First-principles data

r²SCAN run on HfZr3Fe4Ge2Si2 (Pmm2) finished: crystal density = 7.64 g/cm³, decomposition energy ΔEd (compound minus competing phases) = 13 meV atom⁻¹, atomization energy per atom = 5.57 eV/atom, total density of states (TDOS) at EF = 0.53 per eV per atom
HSE run on scandium carbonate (R-3c) finished: calculated smallest valence-to-conduction band separation at the same k-point = 6.01 eV, crystal density = 2.35 g/cm³, decomposition energy ΔEd (compound minus competing phases) = -75 meV atom⁻¹
HSEsol run on YNbN2 (P6_3/mmc) finished: formation energy per atom = -1.70 eV/atom
r²SCAN run on SrIn2S4 (Fddd) finished: shear modulus G = 20 GPa, E-modulus = 51 GPa
r²SCAN run on wurtz-kesterite Ag2ZnSiS4 (010) finished: surface energy σ = 0.28 J/m²
r²SCAN run on ScW2B3 (Cmcm) finished: mean atomic volume = 10.8 Å3/atom
r²SCAN run on Zr2Co5AlB2 (110) (P4/mbm) finished: electron work function = 4.03 eV
r²SCAN+rVV10 run on Cs2PtSe2 (Immm) finished: formation energy per atom = -1.09 eV/atom
r²SCAN run on RuPdGa2 (Pmma) finished: compression modulus = 186 GPa
r²SCAN+rVV10 run on AgCu2SbSe4 (I-42m) finished: formation energy per atom = -0.18 eV/atom
r²SCAN run on MnFeH4 (P1) finished: crystal density = 4.60 g/cm³, decomposition energy ΔEd (compound minus competing phases) = 49 meV atom⁻¹, atomization energy per atom = 2.91 eV/atom
r²SCAN, against HSE06's band edges run on Sr3Al2Ge3O12 (Ia-3d), Ru interstitial defect finished: donor level below the CBM = 1.76 eV, acceptor ionisation energy (EA − EV) = 4.67 eV, deepest defect energy level (above the VBM or below the CBM, whichever is closer) = 2.35 eV
r²SCAN+rVV10 run on Li2V7Si4S16 (P1) finished: compression modulus = 70 GPa
r²SCAN run on Pd4In3GaSb4 (P-43m) finished: formation energy per atom = -0.39 eV/atom
r²SCAN+rVV10 run on Cu6Sn4Si6P12S (I-43m) finished: formation energy per atom = -0.21 eV/atom
r²SCAN run on B2 HfNi (Pm-3m), (221) surface, no spin finished: electron work function = 3.53 eV
r²SCAN run on Sr5LaAlHf3Ge2O18 (P3) finished: formation energy per atom = -3.25 eV/atom
HSE06+D3 run on In(OH)S (Cmc2_1) finished: formation energy per atom = -1.02 eV/atom
r²SCAN run on FeNiSb6 (Pn-3), (100) surface, no spin finished: electron work function = 4.59 eV
r²SCAN run on RbY2Th6Al14Te2 (R-3m) finished: net magnetization = 0.00 μB/atom
RPBE run on NdRu2Si (010) (Cmcm) (remark: on the Nd side of (010), next to Nd and Ru) finished: RPBE activation energy for N2 dissociation from the gas phase = 0.37 eV, activation barrier Ea for N2(ads) dissociation calculated with the RPBE functional = 0.97 eV, RPBE energy of the N2 dissociation transition state relative to the gas-phase molecule and clean surface = 0.37 eV, RPBE dissociative adsorption energy of N2 (adjacent fragments) = -0.66 eV
r²SCAN+rVV10 run on Mg5InAl9Te20 (121) (I-4) (remark: may be polar) finished: surface energy σ = 0.56 J/m²
r²SCAN run on Co2CuTe (0001) (P-3m1) finished: electron work function = 4.53 eV
G0W0@r²SCAN (with r²SCAN's spin-orbit coupling added) run on zinc pyroarsenate (Fdd2) finished: calculated spin-orbit-corrected G0W0 minimum direct gap = 5.35 eV, smallest vertical gap minus band gap by single-shot GW including spin-orbit effects = 0.07 eV
r²SCAN run on Ni6Ag3Cd2In13 (P-3m1) finished: compression modulus = 87 GPa
r²SCAN+rVV10 run on arsenic pentaselenide (Fdd2) finished: mean atomic volume = 30.6 Å3/atom
r²SCAN+rVV10 run on Li2CdTe2 (R3m) finished: formation energy per atom = -0.90 eV/atom
r²SCAN run on Ca6Te2O13 (P1) finished: formation energy per atom = -2.44 eV/atom
r²SCAN+rVV10 run on Hf3Ni3As4 (I-43d) finished: formation energy per atom = -0.88 eV/atom
r²SCAN run on CsCdP (Cmcm) finished: compression modulus = 14 GPa
r²SCAN run on Ti4Fe3Hg3 (P4/mmm) finished: mean atomic volume = 16.4 Å3/atom
r²SCAN run on NaV2O5 (C2/m) finished: crystal density = 3.31 g/cm³, decomposition energy ΔEd (compound minus competing phases) = 10 meV atom⁻¹, atomization energy per atom = 5.64 eV/atom; vs experiment: NaV2O5 (α', Pmn21): density = 3.47 g/cm³ (X-ray density from lattice constants)